Calculated properties

According to PBEsol, Ba3Sr3S2Te2Se2 (P2/m) has a longitudinal wave velocity of the polycrystalline aggregate of 3.924 km s⁻¹, a polycrystalline transverse sound velocity of 2.252 km s⁻¹ and a Debye temperature from elastic wave velocities of 230.2 K.
At the PBEsol level, RuCoNi2 (#166) shows a longitudinal wave velocity of the polycrystalline aggregate of 6.386 km s⁻¹, a polycrystalline transverse sound velocity of 3.448 km s⁻¹ and a Debye temperature from elastic wave velocities of 510.1 K.
At the PBEsol level, Sr3Ca3Sn10 (C2) shows a longitudinal wave velocity of the polycrystalline aggregate of 3.406 km s⁻¹, a polycrystalline transverse sound velocity of 1.915 km s⁻¹ and a Debye temperature from elastic wave velocities of 206.8 K.
At the PBEsol level, Nb2TiVO8 (#44) shows a longitudinal wave velocity of the polycrystalline aggregate of 8.091 km s⁻¹, a polycrystalline transverse sound velocity of 4.279 km s⁻¹ and a Debye temperature from elastic wave velocities of 641.2 K.
At the GFN1-xTB (tight binding) level, In3Al2GaP6 (#8) shows a longitudinal wave velocity of the polycrystalline aggregate of 5.433 km s⁻¹, a polycrystalline transverse sound velocity of 2.856 km s⁻¹ and a Debye temperature from elastic wave velocities of 330.7 K.
At the PBEsol level, FeRhCo2 (#119) shows a longitudinal wave velocity of the polycrystalline aggregate of 5.568 km s⁻¹, a polycrystalline transverse sound velocity of 3.153 km s⁻¹ and a Debye temperature from elastic wave velocities of 462.5 K.
At the PBEsol level, TaMnPt2 (#139) shows a longitudinal wave velocity of the polycrystalline aggregate of 4.854 km s⁻¹, a polycrystalline transverse sound velocity of 2.659 km s⁻¹ and a Debye temperature from elastic wave velocities of 360.2 K.
According to PBEsol, Mo6SbAs (#200) has a longitudinal wave velocity of the polycrystalline aggregate of 6.023 km s⁻¹, a polycrystalline transverse sound velocity of 3.105 km s⁻¹ and a Debye temperature from elastic wave velocities of 415.2 K.
At the PBEsol level, Co2Ni8Zn (#12) shows a longitudinal wave velocity of the polycrystalline aggregate of 6.202 km s⁻¹, a polycrystalline transverse sound velocity of 3.342 km s⁻¹ and a Debye temperature from elastic wave velocities of 506.1 K.
At the PET-OMat-S (machine-learned potential) level, InGaB4As6 (#8) shows a longitudinal wave velocity of the polycrystalline aggregate of 5.670 km s⁻¹, a polycrystalline transverse sound velocity of 3.357 km s⁻¹ and a Debye temperature from elastic wave velocities of 426.8 K.
At the PBEsol level, BaCuMnSe3 (Cmcm) shows a longitudinal wave velocity of the polycrystalline aggregate of 3.675 km s⁻¹, a polycrystalline transverse sound velocity of 1.839 km s⁻¹ and a Debye temperature from elastic wave velocities of 219.3 K.
According to PBEsol, SnGe3Si9C (#8) has a longitudinal wave velocity of the polycrystalline aggregate of 6.674 km s⁻¹, a polycrystalline transverse sound velocity of 3.945 km s⁻¹ and a Debye temperature from elastic wave velocities of 483.1 K.
According to r2SCAN, Fe10CoPd (#12) has a longitudinal wave velocity of the polycrystalline aggregate of 5.722 km s⁻¹, a polycrystalline transverse sound velocity of 2.983 km s⁻¹ and a Debye temperature from elastic wave velocities of 433.3 K.
According to SevenNet-0 (machine-learned potential), Nb2VMo (#225) has a longitudinal wave velocity of the polycrystalline aggregate of 5.373 km s⁻¹, a polycrystalline transverse sound velocity of 1.869 km s⁻¹ and a Debye temperature from elastic wave velocities of 248.5 K.
At the PBEsol level, K4AuCuAsP (Cm) shows a longitudinal wave velocity of the polycrystalline aggregate of 3.175 km s⁻¹, a polycrystalline transverse sound velocity of 1.724 km s⁻¹ and a Debye temperature from elastic wave velocities of 191.0 K.
At the PBEsol level, HfTi3In2Al2 (#107) shows a longitudinal wave velocity of the polycrystalline aggregate of 5.247 km s⁻¹, a polycrystalline transverse sound velocity of 2.942 km s⁻¹ and a Debye temperature from elastic wave velocities of 374.0 K.
According to PET-OMat-S (machine-learned potential), InGaAl2B2As6 (#6) has a longitudinal wave velocity of the polycrystalline aggregate of 5.282 km s⁻¹, a polycrystalline transverse sound velocity of 3.072 km s⁻¹ and a Debye temperature from elastic wave velocities of 368.2 K.
According to PBEsol, InGaAl8As4Sb6 (Pm) has a longitudinal wave velocity of the polycrystalline aggregate of 4.669 km s⁻¹, a polycrystalline transverse sound velocity of 2.574 km s⁻¹ and a Debye temperature from elastic wave velocities of 284.3 K.
At the SevenNet-l3i5 (machine-learned potential) level, Li2ZnSi (F-43m) shows a longitudinal wave velocity of the polycrystalline aggregate of 5.152 km s⁻¹, a polycrystalline transverse sound velocity of 2.609 km s⁻¹ and a Debye temperature from elastic wave velocities of 361.7 K.
At the PBEsol level, Al4Si2SeS (#82) shows a longitudinal wave velocity of the polycrystalline aggregate of 6.544 km s⁻¹, a polycrystalline transverse sound velocity of 3.553 km s⁻¹ and a Debye temperature from elastic wave velocities of 418.3 K.
According to r2SCAN, TaNbCr2Mo8 (#12) has a longitudinal wave velocity of the polycrystalline aggregate of 6.221 km s⁻¹, a polycrystalline transverse sound velocity of 3.280 km s⁻¹ and a Debye temperature from elastic wave velocities of 439.5 K.
According to PET-OMAD-S+D3(BJ) (machine-learned potential), RbKCl2 (#225) has a longitudinal wave velocity of the polycrystalline aggregate of 3.741 km s⁻¹, a polycrystalline transverse sound velocity of 2.137 km s⁻¹ and a Debye temperature from elastic wave velocities of 238.4 K. In experiments on K0.5Rb0.5Cl (alloy, rock salt, Fm-3m), the longitudinal speed of sound is 3.393 km/s (300 K, Hill average from single-crystal constants, resonance), the transverse speed of sound is 1.851 km/s (300 K, Hill average from single-crystal constants, resonance) and the Debye temperature is 191 K (300 K, from elastic constants, Hill average from single-crystal constants, resonance).
At the MACE-MPA-0 (machine-learned potential) level, La3CrO (#221) shows a longitudinal wave velocity of the polycrystalline aggregate of 3.531 km s⁻¹, a polycrystalline transverse sound velocity of 1.807 km s⁻¹ and a Debye temperature from elastic wave velocities of 201.8 K.
According to HSE06, Ca2Sr6NiPd (#38) has a longitudinal wave velocity of the polycrystalline aggregate of 3.258 km s⁻¹, a polycrystalline transverse sound velocity of 1.941 km s⁻¹ and a Debye temperature from elastic wave velocities of 181.9 K.